Calculated properties

zinc silicon diphosphide (ZnSiP2) (Pca2_1) | hybrid DFT (HSE06) | ΔE_f: -0.4 eV atom⁻¹ [experiment: ZnSiP2 (I-42d): formation enthalpy = -123.9 kJ/mol]